formula & space group & case & method & mean C–O distance (defect C to 2 O neighbours) [angstrom] & mean Si–O distance (defect Si to 2 O neighbours) [angstrom] \\
\hline
polar orthorhombic HfO2 & Pca21 & O-site C next to Hf-site Si, defect charge +4, O site with CN = 4, C1 point symmetry & RPBE at r2SCAN's lattice & 1.285 & 1.676 \\